Computed values

| compound | case | method | remark | result |
|---|---|---|---|---|
| diamond (C) | Ca at a substitutional site (CaC), charge state -2 | DFT (PBEsol) | from a small supercell, whose images affect the defect strongly | Ca–C interatomic distance (4 closest C neighbours) 1.95 Å; radial force constant kr between Ca and each of its 4 nearest C neighbours 25.4 eV/Å² |
| zinc-blende SiC | Ca substitutional on Si (CaSi), charge state -1, 1 unpaired electron | DFT (PBEsol) | from a small supercell, whose images affect the defect strongly | distance between Ca and its nearest C neighbour 2.21 Å; calcium–carbon separation for the 2nd through 4th closest neighboring carbon atoms 2.21 Å |